Computed values

According to RPBE//rev-vdW-DF2, the reaction Si2H6* → 2 SiH3* on Ni/Si-terminated NiSi(010) (axes b < a < c) (remark: not checked against measurements; an adsorbate has partly split; a pose with a barely broken bond is lower) has an energy of reaction with all species adsorbed separately of -0.37 eV.

At the r2SCAN+rVV10 level, the etch step ClF3(g) → ClF (near the surface, with no covalent bond to it) + 2 F (each on 2 Zr), with the surface's O-Zr and O-O formed (ClF3 breaking its Cl-F bond) on clean m-ZrO2(001) (periodic surface cell, 1.07 nm² in area) (remark: not checked against measurements; other bonds change too; the surface is metastable, as it has a lower form) shows a ΔE_rxn (separated reactants → product) of -4.32 eV.

At the r2SCAN+rVV10//rev-vdW-DF2 level, the conversion of adsorbed Ir(CH2CHCH2)(CO)3 and adsorbed hydrogen into adsorbed Ir(CO)3 and adsorbed CH3CHCH2 on Ir(100) (remark: this method puts whole depositions too far uphill) shows an energy of reaction with all species adsorbed separately of 0.15 eV.

At the RPBE//rev-vdW-DF2 level, the reaction CH3CH(CH2)CH3* → CH3C(CH2)CH3* + H* on Al/Cu-terminated θ-CuAl2(101) (remark: not checked against measurements) shows an energy of reaction with all species adsorbed separately of 0.58 eV.

According to r2SCAN+rVV10//rev-vdW-DF2, dissociation of adsorbed AlH3Cl into AlH3* and Cl* on Al-terminated Ni2Al3(10-11) (remark: this method puts whole depositions too far uphill) has an energy of reaction with all species adsorbed separately of -0.12 eV.

According to RPBE//rev-vdW-DF2, the reaction SiC(CH3)(CHC(CH3)(O))(O)* → acac* + Si* on Rh(100) (acac: acetylacetonate) (remark: not checked against measurements) has an energy of reaction with all species adsorbed separately of -1.50 eV.

According to RPBE//rev-vdW-DF2, the reaction Hf(CpH)* → Hf* + CpH* on Hf/N-terminated HfN(100) (remark: this method puts whole depositions too far uphill) has an energy of reaction with all species adsorbed separately of 1.33 eV.

According to r2SCAN+rVV10//rev-vdW-DF2, the surface reaction N2H4(ads) → 2 NH2(ads) on Mo(110) with 2.3 EtCp per nm² coadsorbed (slab area 1.75 × 10⁻¹⁴ cm² per cell) (remark: not checked against measurements) has an energy of reaction with all species adsorbed separately of -3.02 eV.